Simulation summary

CCSD(T) with measured sublimation enthalpies gives the reaction IrCp(CO)2(g) + 1/2 CH3CH2OH(g) → Ir(s) + CpH(g) + 1/2 CH3CHO(g) + 2 CO(g) a reaction enthalpy at 298 K of 1.33 eV.

ωB97M-V with measured sublimation enthalpies and rev-vdW-DF2's formation energy of the solid gives the reaction TiCl4(g) + Si2Cl6(g) + 5 H2(g) → TiSi2(s) + 10 HCl(g) (remark: this method missed its lab check) a reaction enthalpy at 298 K of 6.34 eV.